{"compound": "Cl_O in a-InGaZnO4", "system": "EF at CBM, vs. ½Cl2 and ½O2, original O-site coordination: 1 Zn (1.97 Å) + 3 In (2.06, 2.20, 2.21 Å)", "method": "HSE06", "remark": "a learned potential made the glass; not checked against measurements; one site in one model", "ΔEf (charge +1) [eV]": 2.02, "ΔEf (charge -1) [eV]": 2.85}
{"compound": "RuCl(CO)2 on Al-terminated RuAl(100)", "method": "optB88-vdW//rev-vdW-DF2", "remark": "the same calculation in rev-vdW-DF2 missed its lab check", "energy of formation from Ru(s), CH4(g), H2O(g), HCl(g) and H2(g) [eV]": 0.51}
{"compound": "CCHCHCCHCHCHCO adsorbed on Rh(211)", "method": "optB88-vdW//rev-vdW-DF2", "remark": "the same calculation in rev-vdW-DF2 missed its lab check", "ΔEf (vs. CH4(g), H2O(g), H2(g)) [eV]": 7.75}
{"compound": "MoO2(NH3)Br adsorbed on Mo/N-terminated β-Mo2N(001)", "method": "RPBE//rev-vdW-DF2", "remark": "the same calculation in rev-vdW-DF2 missed its lab check", "energy of formation from Mo(s), HBr(g), NH3(g), H2O(g) and H2(g) [eV]": -3.35}
{"compound": "an O vacancy near the interface of amorphous SiO2 on amorphous InGaZnO4 (model 2)", "system": "2.1 Å into the amorphous InGaZnO4 from interface 2, at a site bonded to 1 Ga + 2 In + 1 Zn, Fermi level at the VBM of amorphous InGaZnO4, against O2 molecules", "method": "HISS", "remark": "one site in one model; not converged with the cell's size; a lower structure may be missing; not checked against measurements", "ΔEf, charge state +2 [eV]": -3.26}
{"compound": "flake-C10 adsorbed on Ir(111)", "system": "flake-C10: two fused rings of six bare carbon atoms", "method": "RPBE//rev-vdW-DF2", "remark": "the same calculation in rev-vdW-DF2 missed its lab check", "formation energy with CH4(g) and H2(g) as reference states [eV]": 21.01}
{"compound": "surface-bound SiH2SiH2 on PtSi (011) in the b < a < c axis setting, Si-terminated", "method": "RPBE//rev-vdW-DF2", "remark": "the same calculation in rev-vdW-DF2 missed its lab check", "formation energy with SiH4(g) and H2(g) as reference states [eV]": -1.02}
{"compound": "O-site N in amorphous In-Zn mixed oxide ([In]:[Zn] = 5:1)", "system": "O site with original O–In bond lengths of 2.08, 2.13, 2.17 and 2.27 Å, EF at the CBM, referenced to ½N2 and ½O2", "method": "HISS", "remark": "a learned potential made the glass; not checked against measurements, and a related check on crystals missed; one site in one model", "ΔEf (charge +1) [eV]": 6.12, "ΔEf (charge -1) [eV]": 4.05}